Calculations on the Si–Si0.6875Ge0.25Sn0.0625 heterointerface, pseudomorphic on Si0.75Ge0.25(001) with HSE06 + spin-orbit coupling yield an electron barrier from the first layer into the second of 0.219 eV, a hole barrier from the first layer into the second of -0.362 eV, a computed first layer's gap of 0.961 eV and a computed second layer's gap of 0.819 eV.

Calculations on P21/c HfO2(111) on P-4m2 AlInAs2(100) [zincblende (110)] with r2SCAN+rVV10 with HSE06 band edges yield a valence offset (film less substrate) of -3.61 eV and a conduction offset (film less substrate) of 0.657 eV.